Within transition-state theory on rev-vdW-DF2//r²SCAN+rVV10, the reaction Hf(NMe2)4 → Hf(NMe2)3* + NMe2* (Hf(NMe2)4 = tetrakis(dimethylamido)hafnium) at a full inhibitor layer of 1-hexene (bound by BuCHCH2 → C6H11* + ½ H2; 4.4 per nm²) on bare Ru(0001) (1.57 nm² cell, gas at 10 Pa) (remark: not checked against measurements; from a constrained structure, not a true saddle; the final products' energy is unknown; with estimated vibrations) is found to have a log₁₀ of the net reaction rate per surface site (s⁻¹) at 150 °C, side reactions ignored of -55.5, a log₁₀ of the net reaction rate per surface site (s⁻¹) at 250 °C, side reactions ignored of -46.1 and a log₁₀ of the net reaction rate per surface site (s⁻¹) at 350 °C, side reactions ignored of -39.8.
Within transition-state theory on HSE06-D3(BJ)//r²SCAN+rVV10, the reaction OH* + BuSH → SBu* + H2O (BuSH = butanethiol) on amorphous HfO2 surface bearing 6.7 OH groups per nm² (1.19 nm² cell, gas at 10 Pa) (remark: r2SCAN+rVV10 missed its lab check on sticking probabilities; one patch of a glass that a learned potential made) is found to have an Arrhenius activation energy for reaction from the adsorbed state (250 °C) of 0.57 eV, a log10 of the surface reaction rate constant relative to the adsorbed state, k in s⁻¹, T = 250 °C of 7.2, a decadic logarithm of the reverse reaction rate constant, k in s⁻¹, at 250 °C of 8.4 and a log10 of the reaction probability per surface collision at 250 °C of -0.2.